Crystal; Space group; Case; Theory; Remark; Result
SnSi₃CGe₃; Cm; -; SevenNet-0 (machine-learned potential); -; Θ_D (elastic) 294.1 K
GaAlAs2; P3m1; (11-20) surface, 10.0 Å film; PBEsol; -; ionization potential 5.31 eV
gallium(III) selenide (Ga₂Se₃); P6₁22; (0001) facet, thickness t = 9.6 Å; PBEsol; -; E_vac − E_CBM 4.62 eV
MoRuGe₂; P2₁; -; PBEsol; -; ΔE_f -0.24 eV per atom
Ga₃AlO₆; Cm; neutral O vacancy (V_{O}) (site 2 of 6), 30-atom cell, chemical potentials of the pure elements; vdW-DF-cx; doubtful: it includes the strain energy of another functional's geometry; energy of formation 4.17 eV
CoNiGeSi₃; -; (112̄0)-oriented slab, approximately 8 Å thick, with Ir on the outermost Co sites; LDA; -; density of states within about 0.2 eV of the Fermi energy 0.375 states/eV per atom
orthorhombic platinum silicide; Pnma; neutral Pt vacancy (V_{Pt}), 32 atoms per supercell; PBE; -; density of states within about 0.4 eV of the Fermi energy 0.253 states/eV per atom
TaNb₃(110) slab; Fm3̄m; thickness t = 11.6 Å; WC; -; calculated bandgap 0.00 eV